Simulation summary

the tetragonal InCr₂ (1 1 0) surface (I4/mmm, tetragonal) (film 10.6 angstroms in thickness) was studied in DFT-LDA (remark: doubtful: it includes the strain energy of another functional's geometry), where its surface energy per unit area equals 1.8 J/m2. Within PET-OMAD-S (machine-learned potential), the orthorhombic ZnMgO₂ (1 0 0) surface (Pmn2₁, orthorhombic) (film 9.9 angstroms in thickness) is found to have a surface energy per unit area of 1.2 J/m2. the orthorhombic PtZrSi (0 0 1) surface (Pnma, orthorhombic) (film 18.8 angstroms in thickness) was studied in SCAN (remark: doubtful: it includes the strain energy of another functional's geometry), where its surface energy per unit area equals 2.5 J/m2. the wurtzite magnesium telluride (112̄0) surface (P6₃mc, hexagonal) (film 6.9 angstroms in thickness) was studied in r2SCAN meta-GGA, where its surface energy per unit area equals 0.4 J/m2. the orthorhombic Ni₃Hf₂Si₄ (1 1 0) surface (Cmce, orthorhombic) (film 9.6 angstroms in thickness) was studied in PET-OMat-S (machine-learned potential), where its surface energy per unit area equals 1.9 J/m2. Within DFT (PBEsol), the (11-20) surface of GaAl4Sb5 (R3m) (6.5 Å film) is found to have a surface energy per unit area of 0.6 J/m2. Within DFT (PBE), the (001) surface of SrLaI4 (C2/c) (12.4 Å film) is found to have a surface energy per unit area of 0.3 J/m2. Within PET-OMat-S (machine-learned potential), the tetragonal PbAu₂Ca₂ (1 0 0) surface (P4/mbm, tetragonal) (film 4.0 angstroms in thickness) is found to have a surface energy per unit area of 0.7 J/m2. the tetragonal WGeSi (1 1 0) surface (I4mm, tetragonal) (film 7.0 angstroms in thickness) was studied in DFT (PBE), where its surface energy per unit area equals 1.9 J/m2. Within DFT (PBE), the orthorhombic Pt₂GeSi (0 1 0) surface (Pmc2₁, orthorhombic) (film 12.2 angstroms in thickness) is found to have a surface energy per unit area of 1.6 J/m2. Within MACE-MPA-0 (machine-learned potential), the trigonal Co₂Ir (112̄0) surface (P3̄m1, trigonal) (film 5.3 angstroms in thickness) is found to have a surface energy per unit area of 2.4 J/m2. The (0 0 1) surface of orthorhombic FeB (iron monoboride) (Pnma, orthorhombic) (film 7.9 angstroms in thickness) was studied in optB88-vdW (remark: doubtful: it includes the strain energy of another functional's geometry), where its surface energy per unit area equals 3.0 J/m2. the orthorhombic Ni₂GeSi (1 1 0) surface (Pmm2, orthorhombic) (film 4.6 angstroms in thickness) was studied in DFT (PBE), where its surface energy per unit area equals 0.8 J/m2. Within MACE-MPA-0 (machine-learned potential), the trigonal NiCoMn (112̄0) surface (P3m1, trigonal) (film 3.6 angstroms in thickness) is found to have a surface energy per unit area of 2.2 J/m2. Within MEAM (force field), the (001) surface of Mn (Fm-3m) (13.8 Å film) is found to have a surface energy per unit area of 1.6 J/m2. The (010) surface of CaPtGa (Pnma) (4.4 Å film) was studied in DFT-LDA (remark: doubtful: it includes the strain energy of another functional's geometry), where its surface energy per unit area equals 1.2 J/m2.